BiGeSe3 in No. 148 by rev-vdW-DF2 (remark: doubtful: two programs disagree under rev-vdW-DF2) -> calculated smallest direct gap 0.137 eV
Al3O14Si2Sr3V in No. 150 by DFT-r2SCAN -> calculated smallest direct gap 2.358 eV
Ag2O3 in No. 43 by HSEsol -> calculated smallest direct gap 1.848 eV
RbLiCuAs in P21/m, +2% biaxial strain in the (001) plane by GW (G0W0 from HSE06) -> calculated smallest direct gap 1.708 eV